DFT results

1. RuP3 in P-1: HSE06 theoretical direct band gap 2.09 eV
2. barium hexafluorostannate in R-3: HSE06 theoretical direct band gap 7.85 eV
3. CsKS3 in Cmc21: HSE06 theoretical direct band gap 2.62 eV
4. BaHgSiTe4 in I222: HSE06 theoretical direct band gap 1.12 eV